DFT results

Compound  Symmetry  Case  Functional  Remark  Result
SrO2  I4/mmm  (105) surface, ending in half a plane of SrO2 over SrO2  r²SCAN  -  position of filled surface states above the valence band edge 0.29 eV; lowest empty surface level below the bottom of the conduction band 0.23 eV; mean tensile surface stress (τ_11 + τ_22)/2 0.0 N/m
ZnO  -  Ti migration by the vacancy mechanism, wurtzite, on Zn's site, paired with a vacancy of Zn, charge 0  RPA+ on r2SCAN's orbitals  this method missed its lab check  activation energy for migration in the (0 0 1) plane 1.40 eV